Computed values

Formula	Method	log10 of the gate leakage current density in A/cm²
HfO2:Zr (3.2 nm, uncomplexed Zr) on SiO2 (1.6 nm)	HSE06 trap levels in a multiphonon trap-assisted tunnelling and Tsu-Esaki device model	-4.97